First-principles data

1. intermetallic Co2HfGa (space group P4/mmm), biaxially strained by +3% in the (001) plane, cell otherwise fixed: BLYP density of states within about 0.2 eV of the Fermi level 0.908 states/eV per atom, mean Fermi velocity 2.447 10⁵ m/s
2. KAgSe (potassium silver selenide) (space group P4/nmm), applied [001]–[110] shear of +1.8%: HSE (remark: without LO-TO splitting) highest zone-center phonon frequency 142 cm⁻¹
3. KZnHgGaSe4 (space group I-4): MACE-MPA-0 (machine-learned potential) elastic constant C11 41.91 GPa, elastic constant C12 32.24 GPa, elastic constant C13 34.50 GPa, elastic constant C33 57.50 GPa, elastic constant C44 -3.85 GPa, highest zone-centre vibration of the computed cell 202.4 cm⁻¹
4. gupeiite (Fe3Si), under uniaxial strain of -1.6% in the [001] direction: HISS (remark: doubtful; without LO-TO splitting) highest zone-center phonon frequency 322 cm⁻¹
5. CdSnSiO5 (space group C2/c), under uniaxial strain of -1.6% in the [001] direction: r2SCAN+SOC energy relative to the unstrained cell 1.845 meV/atom, uniaxial stress, positive in tension -3.055 GPa
6. Cd4SSe3 (space group Pm), (001) in-plane biaxial strain of +0.8%: PET-OMat-S (machine-learned potential) energy relative to the unstrained cell 0.840 meV/atom, mean in-plane stress, positive in tension 0.565 GPa
7. LaSc2F3At6 (space group Cm): BEEF-vdW volume 31.9 Å³ per atom
8. intermetallic NbW2Au3 (space group P4/mmm): WC density of states within about 0.2 eV of the Fermi level 0.815 states/eV per atom